Within harmonic transition-state theory on RPBE//rev-vdW-DF2, the surface reaction AlH(CH3)2(a) → AlH(CH3)(a) + CH3(a) on Al-terminated θ-CuAl2(001) in the presence of preadsorbed Cu (21.9 atoms nm⁻²) (A = 1.46 nm²) (remark: the surface itself rearranges; the layer rearranges into a lower form than its reference; it may split as it lands; the layer has a lower arrangement that the search missed; counts from the reactant's rearranged layer; the top may be too high, as its layer is in a higher form than the reactant's; the layer is metastable) is found to have a log10 of the forward rate constant in s⁻¹ at 200 °C of 1.8, a log10 of the forward rate constant in s⁻¹ at 300 °C of 3.9 and a log10 of the forward rate constant in s⁻¹ at 400 °C of 5.4.

Within harmonic transition-state theory on RPBE//rev-vdW-DF2, decomposition of adsorbed CH2CN to adsorbed CH2 and adsorbed CN on Al/Co-terminated CoAl(110) is found to have a log10 of the forward rate constant in s⁻¹ at 200 °C of 2.3, a log10 of the forward rate constant in s⁻¹ at 300 °C of 4.2, a log10 of the forward rate constant in s⁻¹ at 400 °C of 5.5 and a log10 of the reverse rate coefficient in s⁻¹ per surface site at 300 °C, for unit coverages of the reacting species of 3.4.